Simulation summary

We ran r2SCAN+D4 on the InGaN2(11-20) surface (P3m1) (slab thickness = 10.1 Å) (remark: doubtful: it includes the strain energy of another functional's geometry) and found that its surface energy per unit area is 1.61 J/m².
When the diplatinum silicide(10-10) surface (P-62m) (slab thickness = 11.2 Å) is calculated with PBEsol, the surface energy per unit area is 1.76 J/m².